DFT results

r2SCAN on HSE06 geometries predicts that a vacant yttrium site in cubic yttrium oxide (charge +1, spin 1, on the Y site with 6 O at a mean 2.28 Å, about C1 symmetry, nucleus: Y with 6 O at 2.17 to 2.40 Å, 2.4 Å from the atom with the most spin) (remark: the state is in doubt; the isotropic part lacks core polarization) has a ⁸⁹Y Fermi contact coupling a_iso of 2.00 MHz and an axial component b of the ⁸⁹Y hyperfine tensor (where A∥ = a + 2b) of -0.32 MHz. r2SCAN+rVV10 gives an MFM capacitor at 0 V (ferroelectric: tetragonal P4mm PbTiO3 (001), both electrodes: V (001)) (film: 17 cation layers, termination: TiO2, electrodes: V (bcc) strained to the film, model: abrupt single-domain) (remark: not checked against measurements; the electrode is strained by up to 7.9%; carriers spilled into the film in r2SCAN+rVV10, so barriers and fields reflect a pinned band edge, not the interface) a zero-field polarization P_z of the local structure in the middle of the film of 87.8 μC/cm². PBEsol + Boltzmann transport with a constant mean free path predicts that ScAg2 in I4/mmm (r2SCAN structure) (remark: not checked against measurements) has a transverse Lorentz-force magnetoresistance Δρ/ρ (mean over three axes, B × MFP = 100 T nm) of 0.47 %, a transverse Lorentz-force magnetoresistance Δρ/ρ (mean over three axes, B × MFP = 1000 T nm) of 18 %, a three-axis-averaged longitudinal orbital magnetoresistance at Bλ = 100 T·nm of 0.24 % and a three-axis-averaged longitudinal orbital magnetoresistance at Bλ = 1000 T·nm of 11 %. HSE06 on r2SCAN geometries predicts that a Zn atom (bonded to 4 O; 2.38 Å from the defect) at interstitial H (charge -1; as a hydroxyl; nearest metals Zn at 2.4 Å, Zn at 2.5 Å, Ga at 2.5 Å, Zn at 2.9 Å and Zn at 3.1 Å) in amorphous InGaZnO4 quenched at 270 K/ps (remark: such values missed their lab check; a learned potential made the glass; metals trap two of the electrons, and in HSE06 such forms are almost never as stable as charge +1) has an electric quadrupole interaction constant C_Q(⁶⁷Zn) of -20.4 MHz. RPBE on rescaled r2SCAN geometries gives a freestanding (110) thin film (t = 1.41 nm) of niobium in Im-3m, #229 (6 ML thick) (remark: not checked against measurements) an energy per atom relative to the bulk crystal at 0 K of 0.316 eV per atom and a (E − E_bulk)/A at 0 K (A the nominal surface area) of 1.92 J/m². PBEsol gives random substitution of silicon by germanium in nickel disilicide in Fm-3m, #225 (5.8 defects per 100 lattice sites, i.e. 9% of the Si sublattice) a shortest Ge–Ge distance of 2.72 Å, a minimum Ge–Ni nearest-neighbor distance of 2.35 Å, a minimum Ge–Si nearest-neighbor distance of 2.68 Å, a shortest Ni–Ni distance of 3.67 Å, a minimum Ni–Si nearest-neighbor distance of 2.27 Å and a shortest Si–Si distance of 2.65 Å. r2SCAN predicts that an O vacancy near the interface of amorphous HfO2 on amorphous InGaZn4O7 (5.5 Å into the amorphous HfO2 from interface 2, total charge +2, reaction: H in the O vacancy + H on a nearby anion → the vacancy + H2) (remark: one path at one site in one model; the H2 is bound to the site; more than one step, with one saddle converged; the reactants have a lower arrangement; not checked against measurements) has an energy barrier from the initial state to the transition state of 1.65 eV. r2SCAN+rVV10 predicts that SrTiO3 (perovskite, 8 f.u. cell, 4 Ba in place of Sr) (one quasi-random cell, (001) film at +2% biaxial strain, space group Ama2) (remark: not checked against measurements; for one orientation of the dopants) has an energy cost of straining the stress-free cell of 26.4 meV per formula unit and a ⟨σ_∥⟩ (tension positive) of 3.3 GPa. r2SCAN+rVV10 gives Mg-doped m-Hf0.5Zr0.5O2 (P21/c), 3.12 cat% Mg, with 1.56% compensating O vacancies (coherent with the (111) plane of the polar phase at +1% biaxial strain, in its own most stable orientation, one SQS supercell (Zr16Hf15MgO63)) an average Bader charge of Mg of 1.76 e, an average Bader charge of Hf of 2.72 e, an average Bader charge of Zr of 2.67 e and an average Bader charge of O of -1.35 e. LDA gives o-HfO2:Zr (Pca2₁, 25% of cations) with the dopants filling successive neighbouring cation planes stacked along [100] (unstrained Hf24Zr8O64 supercell) (remark: not checked against measurements) a Hill bulk modulus, B_H of 236 GPa and a Hill shear modulus, G_H of 118 GPa. r2SCAN+rVV10 gives Al0.67Sc0.33N:As (wurtzite, 2.08% of anion sites substituted) (zero external stress, random alloy modelled by one Al32Sc16N47As SQS, no domain walls) (remark: not checked against measurements) an e33 of 2.40 C/m², an e31 of -0.69 C/m², an e15 of -0.25 C/m² and a clamped-film piezoelectric coefficient e31,f of -2.10 C/m². LDA predicts that monoclinic (P21/c) ZrO2 with Ba on 3.12% of the cation sites and compensating vacancies on 1.56% of the O sites (clamped to the polar phase's (001) plane at -2% biaxial strain, in its own lowest orientation, one quasi-random Zr31BaO63 cell) (remark: not checked against measurements) has a mean static k value at fixed strain of 18.9, a zero-frequency out-of-plane permittivity, strain-clamped, with the long axis along the film normal and an in-plane twofold axis of 16.3, a mean electronic dielectric constant of 5.32, a lowest principal static κ at fixed strain of 16.0, a middle eigenvalue of the static dielectric tensor at fixed strain of 19.8 and a highest principal static k value at fixed strain of 20.8. r2SCAN with HSE06 band edges + a polaron self-interaction correction gives zirconium-site magnesium in HZO in P-1, #2 (ordered alloy) (remark: a charge may not be stable; such peaks were too low in GaN) a peak photon energy emitted if electron capture by the -1 charge state is radiative of 2.83 eV. transition-state theory with Eckart tunneling on PBE0-D3(BJ)//ωB97X-D3(BJ) gives the gas-phase reaction Ru(EtCp)2 + SiH(NH2)3 → RuH(EtCp) + Si(NH2)3(cyclo[C(CH2CH3)CHCHCHCH]) (second reactant: a molecular model of a hydride on nitride; surface modeled: silicon nitride) (remark: not checked against measurements; in ωB97M-V at 300 °C it's limited by the products' separation, so only an upper bound; another of the model's groups binds in the highest saddle, which may lie too low) a log₁₀[k_∞(100 °C)/(cm³ molec⁻¹ s⁻¹)] of -57.0, a log₁₀[k_∞(200 °C)/(cm³ molec⁻¹ s⁻¹)] of -46.4, a log₁₀[k_∞(300 °C)/(cm³ molec⁻¹ s⁻¹)] of -39.5 and a log₁₀[k_∞(400 °C)/(cm³ molec⁻¹ s⁻¹)] of -34.7. PBEsol gives P replacing Si at the Σ11 (113)[1-10] STGB in fluorite-structure CoSi2 (one segregated atom for every 0.94 nm² of boundary) (remark: not checked against measurements; the fracture surfaces are metastable) a Rice-Wang strengthening energy per solute atom (positive = strengthening, negative = embrittling), solute in its most stable site on either fracture surface of -0.58 eV. r2SCAN+rVV10 gives methylsilane adsorbed on buckled-dimer p(2×2) phase of the clean Si0.5Ge0.5 (100) face (lateral cell area: 1.22 nm²) (remark: not checked against measurements; one random arrangement of the alloy) a molecular ΔE_ads (negative for binding) of -0.61 eV.